We ran MEAM (force field) on Pt in Fm-3m (+3% uniaxial strain along [001]) and found that its E_strain is 6.403 meV/atom and its uniaxial stress (tension positive) is 4.695 GPa.
We ran GGA-PBEsol on CdHg2ZnS4 in Cm (-0.5% uniaxial strain along [100]) and found that its E_strain is 0.133 meV/atom and its uniaxial stress (tension positive) is -0.362 GPa.
When ilmenite-type MgGeO3 in R-3 (-3% biaxial strain in the (10-10) plane) is calculated with OFR2, the E_strain is 20.23 meV/atom and the mean in-plane normal stress in the tension-positive convention is -11.21 GPa.
When zinc telluride in No. 216 (+1.5% uniaxial deformation along [111], cell otherwise fixed) is calculated with LDA+SOC, the E_strain is 1.886 meV/atom and the uniaxial stress (tension positive) is 1.481 GPa.
When mercury selenide in No. 62 ((100)-plane biaxial strain: -2.25%) is calculated with LDA, the E_strain is 6.619 meV/atom and the mean in-plane normal stress in the tension-positive convention is -1.874 GPa.
When beta′-molybdenum trioxide ((001)-plane biaxial strain: -2%) is calculated with GGA-PBEsol, the E_strain is 3.407 meV/atom and the mean in-plane normal stress in the tension-positive convention is -2.185 GPa.
When NiPdV4 in No. 65 ((001)-plane biaxial strain: +1.5%) is calculated with SevenNet-l3i5 (machine-learned potential), the E_strain is 2.239 meV/atom and the mean in-plane normal stress in the tension-positive convention is 1.852 GPa.
We ran r²SCAN on HfMg2N4Zr in No. 10 ((010)-plane biaxial strain: +3.6%, cell clamped out of plane) and found that its E_strain is 40.27 meV/atom and its mean in-plane normal stress in the tension-positive convention is 14.95 GPa.
We ran vdW-DF2 on Be3HgS3Se in No. 160 (ε_[11-20] = -1%, uniaxial) and found that its E_strain is 0.559 meV/atom and its uniaxial stress (tension positive) is -0.901 GPa.
When AgAl2Co4Cu in No. 65 ((001)-plane biaxial strain: +3%) is calculated with PET-OMat-S (machine-learned potential), the E_strain is 13.57 meV/atom and the mean in-plane normal stress in the tension-positive convention is 5.865 GPa.
When zinc oxide in No. 216 ((110)-plane biaxial strain: +1.6%) is calculated with GGA-PBEsol, the E_strain is 3.345 meV/atom and the mean in-plane normal stress in the tension-positive convention is 3.486 GPa.
When Cd3S3TeZn in No. 156 ((0001)-plane biaxial strain: -3%) is calculated with BEEF-vdW, the E_strain is 13.48 meV/atom and the mean in-plane normal stress in the tension-positive convention is -2.512 GPa.
We ran MACE-MPA-0+D3(BJ) (machine-learned potential) on gray selenium ((11-20)-plane biaxial strain: -0.8%) and found that its E_strain is 0.418 meV/atom and its mean in-plane normal stress in the tension-positive convention is -0.293 GPa.
We ran vdW-DF-cx on As2K3Na2Rb in No. 156 (ε_[11-20] = -2%, uniaxial) and found that its E_strain is 1.225 meV/atom and its uniaxial stress (tension positive) is -0.606 GPa.
When As2B3GaSb2 in No. 8 (+2% uniaxial deformation along [010], cell otherwise fixed) is calculated with GGA-PBEsol, the E_strain is 2.980 meV/atom and the uniaxial stress (tension positive) is 2.322 GPa.
We ran r²SCAN on Cs3PS3 in No. 160 (+1.5% uniaxial deformation along [1-100], cell otherwise fixed) and found that its E_strain is 0.474 meV/atom and its uniaxial stress (tension positive) is 0.285 GPa.
We ran PET-OMat-S (machine-learned potential) on RuTa5 in No. 65 (ε_[100] = +4.5%, uniaxial) and found that its E_strain is 16.34 meV/atom and its uniaxial stress (tension positive) is 7.107 GPa.
We ran LDA on delafossite CuO2Y in No. 166 (ε_[11-20] = +2%, uniaxial) and found that its E_strain is 2.808 meV/atom and its uniaxial stress (tension positive) is 3.006 GPa.
When Al2As3B in No. 44 ((100)-plane biaxial strain: -0.5%) is calculated with r²SCAN, the E_strain is 0.671 meV/atom and the mean in-plane normal stress in the tension-positive convention is -1.108 GPa.
We ran r2SCAN+D3(BJ) on HfS5SeSn2 in No. 8 (ε_[001] = -1.5%, uniaxial) and found that its E_strain is 0.498 meV/atom and its uniaxial stress (tension positive) is -0.475 GPa.
When Na2LiTlI4 in Cmmm (-0.5% biaxial strain in the (010) plane) is calculated with GGA-PBEsol, the E_strain is 0.260 meV/atom and the mean in-plane normal stress in the tension-positive convention is -0.221 GPa.
We ran MACE-MPA-0 (machine-learned potential) on Mg2Zn2S3Te in Amm2 (-2.4% uniaxial strain along [010]) and found that its E_strain is 2.608 meV/atom and its uniaxial stress (tension positive) is -1.480 GPa.
When 2H-silver aluminate (shear strain of +3.38% between the [11-20] and [0001] directions) is calculated with PET-OMat-S (machine-learned potential), the E_strain is 0.915 meV/atom and the tangential stress is 0.779 GPa.
We ran SCAN+rVV10 on silicon disulfide in No. 33 ((001)-plane biaxial strain: +1.5%, cell clamped out of plane) and found that its E_strain is 2.215 meV/atom and its mean in-plane normal stress in the tension-positive convention is 1.307 GPa.
When HSbS2 in C2/m (+1.6% biaxial strain in the (010) plane) is calculated with rVV10, the E_strain is 1.386 meV/atom and the mean in-plane normal stress in the tension-positive convention is 0.607 GPa.
When InGaZnO4 in R3m (-1% biaxial strain in the (10-10) plane) is calculated with PET-OMAD-S+D3(BJ) (machine-learned potential), the E_strain is 1.695 meV/atom and the mean in-plane normal stress in the tension-positive convention is -2.376 GPa.
We ran GGA-PBEsol on AsGa2Sb in No. 115 ((001)-plane biaxial strain: +2.25%, cell clamped out of plane) and found that its E_strain is 9.752 meV/atom and its mean in-plane normal stress in the tension-positive convention is 2.714 GPa.
We ran AM05 on NiAs-type aluminum arsenide in No. 194 (ε_[0001] = +2%, uniaxial) (remark: doubtful) and found that its E_strain is 1.828 meV/atom.
We ran r2SCAN+rVV10 on 2H-WSe2 in P63/mmc (+6.75% shear strain between [1-100] and [11-20]) and found that its E_strain is 23.50 meV/atom and its tangential stress is 5.365 GPa.
We ran LDA on NaCdPO4 in I-4 (+1.5% biaxial strain in the (100) plane) and found that its E_strain is 1.444 meV/atom and its mean in-plane normal stress in the tension-positive convention is 1.037 GPa.
When Mg2Zn3O5 in I-4m2 (-3% biaxial strain in the (001) plane) is calculated with PET-OMat-S+D3(BJ) (machine-learned potential), the E_strain is 7.993 meV/atom and the mean in-plane normal stress in the tension-positive convention is -3.669 GPa.
We ran SevenNet-l3i5 (machine-learned potential) on Sr2AsCl in R-3m (+2% biaxial strain in the (0001) plane) and found that its E_strain is 3.988 meV/atom and its mean in-plane normal stress in the tension-positive convention is 0.995 GPa.